First-principles data

SevenNet-l3i5 (machine-learned potential) predicts that SnPtO4 (Cmmm) has a formation energy per atom of -1.0 eV/atom. r2SCAN meta-GGA gives Hg2CdTe3 (No. 139) a formation energy per atom of -0.2 eV/atom. HSE06 hybrid DFT predicts that TlScF6 (R-3) (remark: doubtful: it relaxed to a cell whose proportions differ from the given one's by over 8%) has a formation energy per atom of -3.0 eV/atom. DFT (PBEsol) predicts that Ni2Pd2Au3In2 (No. 2) (P-1 atomic arrangement with 57% mixed pairs) has a formation energy per atom of -0.2 eV/atom. DFT (PBEsol) gives Hf6CoSe2 (No. 189) a formation energy per atom of -0.7 eV/atom. r2SCAN+D3(BJ)-ATM predicts that C16H4Cl4N4 (No. 2) has a formation energy per atom of 0.1 eV/atom. r2SCAN meta-GGA gives Sn6S5 (No. 12) a formation energy per atom of -0.3 eV/atom. HSE06 hybrid DFT predicts that Sr2NiPtO6 (No. 164) (remark: doubtful: it includes the strain energy of another functional's geometry) has a formation energy per atom of -1.6 eV/atom. DFT-LDA predicts that Mg8SeTe7 (Pmm2) (remark: doubtful: it includes the strain energy of another functional's geometry) has a formation energy per atom of -0.9 eV/atom. DFT (PBEsol) gives Li2SiTeO6 (No. 146) a formation energy per atom of -2.0 eV/atom. DFT (PBEsol) predicts that B2SbAs (Cm) (Cm order with 44% unlike pairs) has a formation energy per atom of 0.2 eV/atom. WC gives Bi2LaInO6 (No. 146) (remark: doubtful: it includes the strain energy of another functional's geometry) a formation energy per atom of -1.8 eV/atom. HSE06 hybrid DFT predicts that W2Mo2Ni (P1) (remark: doubtful: it includes the strain energy of another functional's geometry) has a formation energy per atom of 0.3 eV/atom. DFT (PBEsol) predicts that BaHgCu2P2 (No. 164) has a formation energy per atom of -0.3 eV/atom. HSE06 hybrid DFT gives NiAu2AgIn2 (No. 160) (remark: doubtful: it includes the strain energy of another functional's geometry) a formation energy per atom of 0.0 eV/atom. PET-OMat-S (machine-learned potential) gives Ni4AuAl3 (No. 123) a formation energy per atom of -0.5 eV/atom. PET-OMat-S (machine-learned potential) predicts that Tl2NiH4 (No. 139) has a formation energy per atom of 0.2 eV/atom. r2SCAN+rVV10 gives HfWSeTe3 (No. 6) a formation energy per atom of -0.5 eV/atom. PET-OMAD-S (machine-learned potential) gives MoWSi2C4 (No. 156) a formation energy per atom of 0.2 eV/atom. DFT (PBEsol) predicts that Ba5Mg6 (No. 187) has a formation energy per atom of -0.1 eV/atom. PET-OMat-S (machine-learned potential) predicts that CuCAsS (No. 160) has a formation energy per atom of 0.7 eV/atom. DFT (PBEsol) gives Ta3W4 (No. 139) a formation energy per atom of -0.1 eV/atom. DFT (PBEsol) gives Ru3Ni (No. 44) a formation energy per atom of 0.1 eV/atom. DFT (PBEsol) predicts that Co4Cu3Pd (No. 187) has a formation energy per atom of 0.1 eV/atom. r2SCAN+rVV10 gives ReZr2S2Se4 (No. 156) a formation energy per atom of -1.0 eV/atom. PET-OMat-S (machine-learned potential) gives VTiTaB3 (No. 44) a formation energy per atom of -0.5 eV/atom. DFT (PBEsol) gives Nb3MoC2N2 (No. 156) a formation energy per atom of -0.8 eV/atom. r2SCAN+D3(BJ) gives In5P4Sb (No. 160) (remark: doubtful: it includes the strain energy of another functional's geometry) a formation energy per atom of -0.3 eV/atom. PET-MAD-S 1.6 (machine-learned potential) gives VZnGa2 (No. 119) a formation energy per atom of -0.1 eV/atom. LAK gives Y4HfRh5 (No. 123) (remark: doubtful: it includes the strain energy of another functional's geometry) a formation energy per atom of -0.9 eV/atom. vdW-DF-cx predicts that InGa3SbAs3 (No. 1) (remark: doubtful: it includes the strain energy of another functional's geometry) has a formation energy per atom of -0.2 eV/atom. r2SCAN meta-GGA predicts that TaMo6 (No. 139) has a formation energy per atom of -0.1 eV/atom.